compound & symmetry & functional & magnetic moment per atom [μB/atom] \\
\hline
rhombohedral iron cobalt sulfide FeCoS$_{2}$ & R-3m & WC & 0.8 \\